Simulation summary

pristine monoclinic HfO₂(-111), C atom (in C3H10NSi; bonded to 3 H and Si; one of 3 alike) of reacted SiMe3(NHSiMe3) (split into C3H9Si (on O) and C3H10NSi (on Hf)), coverage 0.76 per nm²
functional: HSE06 ΔSCF on r²SCAN+rVV10 geometries
remark: its lab check passed, but had no case like this; other products may be lower
C 1s core ionization energy (relative to the vacuum level of the surface with no adsorbate, calibrated using one experimental peak): 289.16 eV

dissociation of LaFCl₂⁻ into LaCl₂ and F⁻ in the gas phase
functional: ωB97M-V//ωB97X-D3(BJ)
remark: not checked against measurements
energy change on dissociation at 0 K: 4.64 eV

the gas-phase reaction SiH3(NH2) → SiH2(NH2) + H
functional: a collision-limit estimate on ωB97M(2)//PBE0-D3(BJ)
remark: not checked against measurements
log10 of an upper bound on the high-pressure rate constant in s⁻¹ at 200 °C: -25.5
log10 of an upper bound on the high-pressure rate constant in s⁻¹ at 300 °C: -18.1
log10 of an upper bound on the high-pressure rate constant in s⁻¹ at 400 °C: -12.9

clean Ru(0001) surface, reaction Ru(EtCp)(NC4H4) → Ru(EtCp)* + NC4H4* (Ru(EtCp)(NC4H4) = (ethylcyclopentadienyl)(pyrrolyl)ruthenium) at a full inhibitor layer of aniline (bound by aniline → C6H6N* + ½ H2; 1.9 per nm²), less one molecule per cell,, 1.57 nm² cell
functional: r²SCAN+rVV10
Bader charge on the reacting N atom in the transition state: -1.10 e

Re at the Σ11 (113)[1-10] symmetric tilt grain boundary in bcc Mo, substituting on the most open Mo site, one solute atom per 0.99 nm²
functional: DFT (r2SCAN)
remark: this method missed its lab check
segregation energy relative to a substitutional site in bulk Mo (negative = favorable segregation): 0.28 eV

N on O's site in amorphous In-Ga oxide (In:Ga = 2:1), at an O site originally bonded to Ga at 1.85 Å, In at 2.17 Å, In at 2.18 Å, Ga at 2.23 Å
functional: HISS
remark: a learned potential made the glass; not checked against measurements, and a related check on crystals missed; one site in one model
E_CBM - E(1+/1-): 1.06 eV
E(1+/1-) - E_VBM: 2.24 eV

Ir(CO)* → Ir* + CO* on the Al/Ir-terminated (110) surface of IrAl
functional: optB88-vdW//rev-vdW-DF2
remark: this method puts whole depositions too far uphill
reaction energy E_rxn, non-interacting separate adsorbates: 0.18 eV

the reaction CH3C(CH)O* + O* → CH3C(C)O* + OH* on Co(0001)
functional: harmonic transition-state theory on RPBE//rev-vdW-DF2
log10 of the forward rate coefficient in s⁻¹ per surface site at 200 °C, for unit coverages of the reactants: 0.4
log10 of the forward rate coefficient in s⁻¹ per surface site at 300 °C, for unit coverages of the reactants: 2.6
log10 of the forward rate coefficient in s⁻¹ per surface site at 400 °C, for unit coverages of the reactants: 4.2
log10 of the reverse rate constant in s⁻¹ at 300 °C, per site at unit coverages: 5.1

H-passivated Si(001)-(2×1), reaction Si3H8(g) + H* → SiH3* + Si2H6(g) (exchange with a surface group; the molecule's Si atom gives one of its own H atoms to the leaving group, and takes the surface's) at a surface Ge atom next to Si, 2.36 nm² cell
functional: transition-state theory on ωB97M-V//r²SCAN+rVV10
remark: not checked against measurements
log10 of the reaction rate per free site in s⁻¹ from the gas at 1 Torr and 400 °C: -8.8
log10 of the reaction rate per free site in s⁻¹ from the gas at 1 Torr and 600 °C: -6.5
log10 of the reaction rate per free site in s⁻¹ from the gas at 1 Torr and 800 °C: -5.0
log10 of the reaction rate per free site in s⁻¹ from the gas at 1 Torr and 1000 °C: -3.9
log₁₀ of the first-order rate constant for reaction from the adsorbed state, in s⁻¹, at 400 °C: -0.8
log₁₀ of the first-order rate constant for reaction from the adsorbed state, in s⁻¹, at 600 °C: 2.2

amorphous SiO2 with 4.1 OH per nm², reaction [C2H3O2]* + Mo(C6H6)2 → [C2H3O2]Mo(C6H6)* + C6H6 at a full inhibitor layer of acetic acid (bound by AcOH + OH* → C2H3O2* + H2O; 3.4 per nm²), less one molecule per cell,, 1.45 nm² cell
functional: rev-vdW-DF2//r²SCAN+rVV10
remark: not checked against measurements; a structure isn't fully relaxed; one patch of a glass that a learned potential made; the slab has a lower form
overall reaction energy, separated reactants to separated products: 1.17 eV

polar orthorhombic (Pca21) ZrO₂ with Ga on 6.25% of the cation sites and compensating vacancies on 1.56% of the O sites, (111) film at 0% biaxial strain, one quasi-random Zr30Ga2O63 cell, single domain, axis 1 the long one and 3 along the polarization as counted from fluorite
functional: DFT (LDA)
remark: not checked against measurements
piezoelectric strain coefficient d33,f of a clamped thin film, normal to the film plane: -2.06 pm/V

Ir(111) slab with a p(2×2) array of O adatoms in threefold fcc positions (¼ monolayer), C atom (bonded to 4 C) of intact adsorbed dicobalt hexacarbonyl tert-butylacetylene, coverage 0.98 per nm²
functional: r²SCAN+rVV10
remark: at best metastable, as a reacted form is lower
smallest bond length d(C–C): 1.52 angstrom
upper end of the C–C bond-length range: 1.54 angstrom
z coordinate relative to the highest non-hydrogen atom of the slab without adsorbate: 2.9 angstrom

gallium(III) nitride, substitutional Co on the Ga site, charge -1, spin 3/2, about C3v symmetry, nucleus: Ga with 4 N at 1.91 to 1.97 Å, 3.17 Å from the atom with the most spin, mean of 3 alike
functional: hybrid DFT (HSE06)
⁶⁹Ga quadrupole coupling constant: -13.3 MHz
asymmetry of the EFG tensor: 0.34
∫(ρ↑ − ρ↓) dV over the atom's Voronoi cell: 0.004 electrons
net s-electron spin within the atom's projector augmented-wave sphere: 0.001 electrons
p-orbital spin population in the atom's PAW sphere: 0.002 electrons
d contribution to the site's PAW-sphere spin magnetisation: 0.001 electrons

bare Cu(100) surface, ordered monolayer of the amine C4H11N (R-NH2 → RNH2*, R = butyl), 5.26 molecules per nm², 2 per cell
functional: optB88-vdW on rev-vdW-DF2 geometries
remark: this kind of calculation missed its lab check; such changes were mostly too negative; noisy by about 0.05 eV
work function change upon coating: -2.91 eV

amorphous InGaZnO4 with 6.9 OH per nm², C atom (bonded to H, 2 C and Mg; C-C 1.42 Å, C-Mg 2.34 Å; one of 5 alike) of intact adsorbed MgCp2, coverage 0.86 per nm²
functional: PBEsol ΔSCF on r²SCAN+rVV10 geometries
remark: its lab check passed, but had no case like this; one small patch, and a learned potential made the glass; the surface is metastable, as it has a lower form; partly dissociated, with a bond stretched by over 18%; a bond of the surface opens
C 1s core ionization energy (relative to the vacuum level of the surface with no adsorbate, calibrated using one experimental peak): 288.61 eV

reaction SnCl₃Br(g) + e⁻ → SnCl₃⁻(g) + Br(g)
functional: ωB97M-V//ωB97X-D3(BJ)
remark: not checked against measurements
thermodynamic energy threshold E_thr at 0 K: -1.14 eV

aqueous oxidation of the Si-C bond of Si(OH)3-CH2SiH3 (a cluster model of SiC or SiCO) by peracetic acid, 3 further explicit waters, etchant at 1 mol/L, multistep oxidation
functional: ωB97M-V/C-PCM//B3LYP-D4
remark: this method missed its lab check; the change with temperature is unreliable; probably too high, as this functional overestimates saddles with a long O-O bond
per-bond log10 TST rate (rate in s⁻¹) for 1 M etchant at T = 80 °C: -13.3

isolated neutral Ga–Pd atom pair, lowest electronic state found, head-on collision, by centre-of-mass energy
functional: scalar-relativistic Hartree-Fock
remark: not checked against measurements
apsis of the collision at 1000 eV: 0.621 angstrom
apsis of the collision at 3000 eV: 0.4502 angstrom

amorphous 5:1:3 indium-gallium-zinc oxide, O atom (of a hydroxyl; neighbours Zn at 2.01 Å (which has 4 O), In at 2.17 Å (5 O), In at 2.30 Å (6 O); H at 1.002 Å; 1.0 Å from the defect) at interstitial H (charge +1; as a hydroxyl; nearest metals Zn at 2.2 Å, Ga at 2.5 Å, In at 2.7 Å, In at 2.7 Å and In at 2.7 Å)
functional: HSE06 on r²SCAN geometries
remark: such values missed their lab check; a learned potential made the glass; the structure isn't a minimum in HSE06
C_Q(¹⁷O): -3.91 MHz
asymmetry η_Q of the quadrupole coupling tensor: 0.76

rutile TiO2 (P42/mnm), interstitial Si
functional: DD-RSH-CAM
remark: a lower state may be missing; this method missed its lab check on levels
free-to-bound emission linewidth at room temperature (hole capture in charge state +3): 0.80 eV

amorphous indium-zinc oxide (1:3 In:Zn), O atom (bonded to 4 Zn; 3.13 Å from the defect) at interstitial H (charge -1; as H on metal; nearest metals Zn at 1.7 Å, Zn at 1.8 Å, In at 2.7 Å, Zn at 2.7 Å and Zn at 2.9 Å)
functional: DFT (r2SCAN)
remark: such values missed their lab check; a learned potential made the glass; usually not the lowest form at this charge
C_Q(¹⁷O): 2.30 MHz
asymmetry η_Q of the quadrupole coupling tensor: 0.45

hydrogen-passivated Si(100)-2×1 surface with a single H on every dimer atom, Al atom (in C5H13AlO; bonded to O and 2 C, and to Si of the surface) of reacted AlMe2(OiPr) (inserted into a surface Si-Si bond), coverage 0.85 per nm²
functional: r²SCAN on r²SCAN+rVV10 geometries
remark: other products may be lower
ground-state partial charge on Al from Bader analysis: 2.23 e
Al Bader charge (core-hole state, incl. hole charge): 1.76 e
increase in the adsorbate's Bader electron population with the core hole (an overestimate of the charge transfer): 0.91

initially unpassivated aluminum (100) surface with hydrogen adsorbed to an areal density of 3.1 atoms/nm², reaction H(g) → H(surface), 1.27 nm² cell
functional: RPBE//r²SCAN+rVV10
remark: r2SCAN+rVV10 missed its lab check
cumulative average reaction energy up to this coverage, starting from zero: -2.13 eV

zinc-blende boron nitride, antisite B on the N sublattice, in its lowest form at each charge
functional: hybrid DFT (HSE06)
remark: the spin is unsure; not checked against measurements
Ω_rel at q = 0: 4.5 Å3
(dE_f/dε_∥)_min over orientations, (001) biaxial strain, tension positive, q = 0: -218 meV/%
maximum dE_f/dε over defect orientations for biaxial tensile strain in the (001) plane, charge state 0: -156 meV/%
rate of change of the formation energy with uniaxial-stress tensile strain along [110], q = 0, lowest value over orientations: -145 meV/%
rate of change of the formation energy with uniaxial-stress tensile strain along [110], q = 0, highest value over orientations: -76 meV/%

AlH(acac) adsorbed on Al/Sc-terminated Al3Sc(111), acac: acetylacetonate
functional: rev-vdW-DF2
length of the Al–H bond in the adsorbed state: 1.66 angstrom

ZrTi₂Ga₄ (I4/mmm), r2SCAN structure
functional: r²SCAN+SOC
ρλ along the a axis at constant λ: 18.3 ×10⁻¹⁶ Ω m²
ρλ along the c axis at constant λ: 8.77 ×10⁻¹⁶ Ω m²
ρ×λ figure of merit (constant mean free path, from the isotropic average of the conductivity tensor): 13.4 ×10⁻¹⁶ Ω m²

nucleophilic cleavage by F⁻ of the Si–N bond in the SiF₃-NH₂ cluster model of Si3N4 in aqueous media, 3 further explicit waters, etchant at 1 mol/L, associative path
functional: r²SCAN-D4/SMD//B3LYP-D4
remark: this method missed its lab check; in ωB97M-V/SMD it lies below a neighboring minimum, so is no barrier from that side
free energy of the third transition state (2 hydrogen transfers) relative to the isolated reactants at 25 °C: -5.1 kJ mol⁻¹

boron–fluorine bond rupture by water in [B(OH)₂F–F]⁻(aq), 3 further explicit waters, in pure water, dissociative path
functional: r²SCAN-D4/SMD//B3LYP-D4
remark: this method missed its lab check
effective activation Gibbs energy at 25 °C (maximum rise above the lowest preceding minimum, reactants included): 46.0 kJ mol⁻¹
log10(k_Eyring/s⁻¹) per bond at 25 °C in pure water: 4.7

clean (100)-oriented TiN surface, reaction imidazole → C3H3N2* + H* (by C-H scission, with the H going to the surface's N), 1.16 nm² cell
functional: r²SCAN+rVV10
remark: its electronic state is in doubt
length of the new H-N bond in the product: 1.02 angstrom

SiCl3CH3 adsorbed on Si-terminated Mo5Si3(110)
functional: optB88-vdW//rev-vdW-DF2
remark: the same calculation in rev-vdW-DF2 missed its lab check on binding energies
adsorption free energy in the harmonic approximation at 200 °C and 10 Pa: 0.68 eV
adsorption free energy in the harmonic approximation at 300 °C and 10 Pa: 0.91 eV
adsorption free energy in the harmonic approximation at 400 °C and 10 Pa: 1.15 eV

solid Al(C3H9As)Cl3 (C3H9As has SMILES C[As](C)C), molecular crystal, space group P21/m, 2 formula units per primitive cell, hypothetical packing copied from the Ga analogue
functional: r²SCAN+rVV10//rev-vdW-DF2
remark: the same calculation in rev-vdW-DF2 missed its lab check on differences between like compounds; melting and decomposition are ignored
log10 vapour pressure (Pa) at 25 °C: -1.7
log10 vapour pressure (Pa) at 50 °C: -0.4
log10 vapour pressure (Pa) at 100 °C: 1.8
log10 vapour pressure (Pa) at 150 °C: 3.5
sublimation temperature at 1 Torr vapor pressure: 382 K

rhodium metal (Fm-3m), In on Rh's site at the top of the slip by 1/6[11-2] on (111)
functional: PBEsol on r²SCAN geometries
remark: not checked against measurements
ΔE_seg (site adjacent to the fault plane, nearest position, negative = segregation favored): -0.200 eV